Computed values

DD-RSH-CAM predicts that a Sc-on-Si substitution (Sc_{Si}) in zinc-blende Ge₀.₅Si₀.₅ (remark: this charge state isn't settled) has a shortest Sc–Ge separation, defect charge +1 of 2.61 Å, a distance of the Sc atom from the lattice site, charge +1 of 0.95 Å, a shortest Sc–Ge separation, defect charge 0 of 2.59 Å, a distance of the Sc atom from the lattice site, charge 0 of 0.63 Å, a shortest Sc–Ge separation, defect charge -1 of 2.54 Å and a distance of the Sc atom from the lattice site, charge -1 of 0.28 Å.